CH2OH adsorbed on Mo(110) precovered with 1.1 PhMe per nm², surface cell area 1.75 nm² by optB88-vdW//rev-vdW-DF2 (remark: the same calculation in rev-vdW-DF2 missed its lab check on clean surfaces) => formation energy (against CH4(g), H2O(g) and H2(g)) 0.76 eV
clean Si(001)-2×1, band of the umbrella of CH3 bonded to Si (one mode per cell) at the reacting site after the step SiH3CH3(g) → SiH2CH3* + H* (at the two atoms of one dimer (bare Si and bare Si)), 2.4 nm² cell by rev-vdW-DF2 (remark: not checked against measurements; the product may have lower forms) => infrared intensity (per cell, field normal to the surface) 1.0 km/mol